DFT results

Task: estimate the PBEsol result for CoPS (space group P213).
Answer: highest zone-centre vibration of the computed cell 470.9 cm⁻¹

Task: estimate the HSE06 result for ordered In0.5Ga0.25Al0.25Sb (space group P3m1, trigonal) (remark: doubtful).
Answer: computed smallest direct gap 0.253 eV

Q: What does r2SCAN0 give for Al3PAs2 (space group Imm2, orthorhombic)?
A: The computed smallest direct gap is 3.182 eV.

Q: What does r2SCAN+rVV10 give for ScSnSbTe4 (space group R3m, rhombohedral) (+2% [0001] uniaxial strain)?
A: The lowest optical phonon at the zone centre (negative if imaginary) is 32.43 cm⁻¹.